Gd<sub>5</sub>O<sub>12</sub>Y<sub>3</sub>(101) slab (I2<sub>1</sub>2<sub>1</sub>2<sub>1</sub>) | r2SCAN | surface energy: 1.28 J/m²
Cu2CdSiO4 (I-4), (130) surface | r2SCAN (remark: perhaps lowered by a distortion) | surface energy: 0.29 J/m²
Ca2Pd4As3 (I-4m2), (116) surface | r2SCAN | surface energy: 0.93 J/m²
WSi15C16 (Cm), (001) surface | r2SCAN | surface energy: 2.39 J/m²
ZrBi (Cmcm), (130) surface | LDA | surface energy: 1.19 J/m²
Hg<sub>3</sub>I<sub>4</sub>In(001) slab (Cmcm) | r2SCAN+rVV10 (remark: perhaps lowered by a distortion) | surface energy: 0.18 J/m²
Ga<sub>15</sub>Mo<sub>8</sub>O<sub>48</sub>Tl(111) slab (Fmm2) | r2SCAN | surface energy: 0.58 J/m²
AgCu<sub>2</sub>Y<sub>6</sub>(101) slab (Immm) | r2SCAN+rVV10 | surface energy: 1.21 J/m²
Ba<sub>3</sub>O<sub>9</sub>Ru<sub>2</sub>Zr(10-10) slab (P6<sub>3</sub>/mmc) | r2SCAN | surface energy: 1.20 J/m²
Ga<sub>2</sub>GdNi(131) slab (Cmmm) | r2SCAN | surface energy: 1.31 J/m²
GaHo<sub>5</sub>Tl<sub>2</sub>(111) slab (I4/mcm) | r2SCAN | surface energy: 1.13 J/m²
VSCl (Pmmn), (010) surface | r2SCAN+D4 | surface energy: 0.40 J/m²
La<sub>7</sub>O<sub>48</sub>RuSb<sub>8</sub>Ti<sub>8</sub>(0001) slab (P312) | r2SCAN | surface energy: 1.19 J/m²
Co<sub>2</sub>Nb<sub>4</sub>PdS<sub>12</sub>(20-1) slab (C2/m), without spin polarization | r2SCAN | surface energy: 0.04 J/m²
Bi<sub>3</sub>Nb<sub>12</sub>O<sub>36</sub>W(10-1) slab (P1) | r2SCAN (remark: may be polar) | surface energy: 0.80 J/m²
ordered ZnTe<sub>0.125</sub>Se<sub>0.875</sub>(100) slab (F-43m) | r2SCAN+rVV10 | surface energy: 0.68 J/m²
Al<sub>31</sub>Bi<sub>16</sub>IrSb<sub>16</sub>(101) slab (C2) | r2SCAN+rVV10 | surface energy: 0.65 J/m²
O<sub>2</sub>ScY(01-12) slab (R-3m) | PBEsol | surface energy: 0.87 J/m²
cesium tellurate (Cs<sub>2</sub>TeO<sub>4</sub>) (Pnma), (112) facet | r2SCAN+rVV10 | surface energy: 0.36 J/m²
ZrCu (Cm), (010) surface | r2SCAN | surface energy: 1.86 J/m²
TiP-type ZrAs (P63/mmc), (20-21) surface | r2SCAN+rVV10 | surface energy: 1.52 J/m²
(001) TbSnO3Cl surface (C2/m, no. 12) | r2SCAN | surface energy: 0.45 J/m²
KP<sub>2</sub>S<sub>6</sub>Sb(100) slab (P2<sub>1</sub>) | r2SCAN | surface energy: 0.15 J/m²
Pb7In16ZrO40 (Fmm2), (100) surface | r2SCAN | surface energy: 0.84 J/m²
Fe<sub>13</sub>Ge<sub>3</sub>(100) slab (Pm-3m) | r2SCAN | surface energy: 1.86 J/m²
BeSnAsP (Cc), (110) surface | r2SCAN+rVV10 (remark: may be polar) | surface energy: 1.13 J/m²
Mg2RhZn3 (R-3m), (01-12) surface | r2SCAN | surface energy: 1.38 J/m²
Ba<sub>15</sub>CdO<sub>48</sub>Ti<sub>4</sub>Zr<sub>12</sub>(31-1) slab (Cm) | r2SCAN | surface energy: 1.41 J/m²
BaMn<sub>4</sub>O<sub>8</sub>(211) slab (I4/m) | r2SCAN | surface energy: 0.88 J/m²
cubic perovskite strontium metasilicate(211) slab | r2SCAN | surface energy: 0.52 J/m²
In<sub>2</sub>LaNi<sub>2</sub>(211) slab (I4/mmm), without spin polarization | r2SCAN+rVV10 | surface energy: 1.18 J/m²
ordered Sn<sub>0.5</sub>Si<sub>0.5</sub>Se(110) slab (Pmc2<sub>1</sub>) | r2SCAN+rVV10 | surface energy: 0.40 J/m²